formula  case  theory  remark  result
amorphous In2O3  In atom (bonded to 6 O at 2.14 to 2.27 Å), melt-quench model no. 7, without defects  LAK on r2SCAN geometries  such values missed their lab check, which had only other elements; a learned potential made the glass  quadrupole coupling constant C_Q of ¹¹⁵In 119 MHz
a-In-Zn-O (cation ratio In:Zn = 5:1)  In atom (bonded to 5 O; 3.50 Å from the defect) at an O vacancy (charge 0; the missing O was bonded to 2 In and 1 Zn; nearest metals In at 1.2 Å, In at 2.1 Å, Zn at 2.2 Å, Zn at 3.1 Å and In at 3.4 Å)  LAK on r2SCAN geometries  such values missed their lab check, which had only other elements; a learned potential made the glass  quadrupole coupling constant C_Q of ¹¹⁵In -228 MHz
amorphous In-Ga-Zn oxide (In:Ga:Zn = 3:1:1)  In atom (bonded to 6 O at 2.11 to 2.41 Å), defect-free, quenched sample 6  r2SCAN with semicore states  such values missed their lab check, which had only other elements; a learned potential made the glass  quadrupole coupling constant C_Q of ¹¹⁵In -91 MHz
amorphous In-Ga oxide (In:Ga = 2:1)  In atom (bonded to 6 O at 2.02 to 2.57 Å), defect-free, quenched sample 5  LAK on r2SCAN geometries  such values missed their lab check, which had only other elements; a learned potential made the glass  quadrupole coupling constant C_Q of ¹¹⁵In -315 MHz
a-In-Zn-O (cation ratio In:Zn = 2:1)  In atom (bonded to 6 O; 3.48 Å from the defect) at an O vacancy holding one H (charge +1; as H on metal; the missing O was bonded to 1 In and 2 Zn; nearest metals Zn at 1.9 Å, In at 1.9 Å, Zn at 2.4 Å, In at 3.4 Å and In at 3.5 Å)  LAK on r2SCAN geometries  such values missed their lab check, which had only other elements; a learned potential made the glass  quadrupole coupling constant C_Q of ¹¹⁵In -135 MHz
amorphous indium gallium zinc oxide with an atomic ratio of In:Ga:Zn = 4:1:1  In atom (with a share of the trapped electrons; neighbours O at 2.06, 2.21, 2.25 and 2.29 Å; nearest metal In at 2.87 Å; 1.88 Å from the defect) at an O vacancy (charge 0; the missing O was bonded to 3 In and 1 Zn; nearest metals In at 1.9 Å, In at 2.2 Å, Zn at 2.5 Å, In at 2.6 Å and Ga at 3.2 Å)  r2SCAN  such values missed their lab check, which had only other elements; a learned potential made the glass  quadrupole coupling constant C_Q of ¹¹⁵In -283 MHz; electric field gradient asymmetry parameter 0.45
amorphous indium gallium zinc oxide with an atomic ratio of In:Ga:Zn = 3:2:1  In atom (bonded to 6 O at 2.10 to 2.29 Å), melt-quench model no. 7, without defects  LAK on r2SCAN geometries  such values missed their lab check, which had only other elements; a learned potential made the glass  quadrupole coupling constant C_Q of ¹¹⁵In -161 MHz
amorphous indium gallium zinc oxide with an atomic ratio of In:Ga:Zn = 5:1:6  In atom (bonded to 6 O; 2.66 Å from the defect) at an O vacancy with one H 3.7 Å away (charge -1; as H on metal; the missing O was bonded to 2 In and 2 Zn; the metals nearest to the vacant site are Zn at 1.8 Å, In at 2.0 Å, Zn at 2.3 Å, In at 2.7 Å and In at 3.4 Å)  HSE06 on r2SCAN geometries  such values missed their lab check, which had only other elements; a learned potential made the glass; it may ionize in a larger cell; metals trap two of the electrons, and in HSE06 such forms are almost never as stable as charge +1  quadrupole coupling constant C_Q of ¹¹⁵In 237 MHz